DFT results

crystal  space group  case  method  WF [eV]
D019 Mn3Ge (11-20)  -  -  r2SCAN  3.98
orthorhombic Li2Pt5Al (041)  #55  -  r2SCAN  4.80
trigonal Ti2V (01-12)  #164  -  r2SCAN+D4  3.70
Ti2VGa  F-43m  (310) surface  r2SCAN  3.69
TiNiP  Pnma  (110) surface, no spin  r2SCAN  4.30
rhombohedral Hf2Mn3Al (11-20)  #166  -  r2SCAN  3.86
tetragonal Ta3BC2 (001)  #141  -  r2SCAN  3.14
orthorhombic Co2Rh (013)  #62  -  PBEsol  5.01